Simulation summary

Formula	Case	Functional	Remark	Result
Rh(100) with adsorbed Al(CH3)3Cl	-	rev-vdW-DF2	-	total net Bader charge summed over the adsorbate atoms -0.19 e; adsorption-induced work function shift Δφ for a surface area of 1.16 nm² per adsorbate -0.58 eV; highest harmonic vibrational frequency of the adsorbate 3022 cm-1
interstitial Rh in amorphous As2Se3	q = 0, cell-to-cell mean	r2SCAN+rVV10 on r2SCAN geometries	not checked against measurements; a learned potential made the glass; a lower path may be missing; the guest binds to a flaw of the glass in some cells	barrier for 10 Å migration out of its deepest site 1.90 eV